Calculated properties

Q: What does DFT-r2SCAN give for interstitial H in RhAl [Pm-3m] (most stable site, H next to 2 Rh) (remark: rough, from a coarse k-mesh)?
A: The V$_{rel}$ is 4.6 Å3.

Task: estimate the DFT-PBEsol result for the band of the antisymmetric Si-N stretch of NH bonded to two Si (one mode per cell) at the reacting site before the step N-H* + Hf(NMe2)4 → N-Hf(NMe2)3* + HNMe2 on β-Si$_3$N$_4$(0001) with 6.0 NH$_2$/nm² and 6.0 NH/nm² (cell area 1.5 nm²) (remark: not checked against measurements; less sure, as it couples to atoms that were held; rough, from few k-points).
Answer: absolute IR intensity A per cell (E ∥ surface, both directions summed) 510 km/mol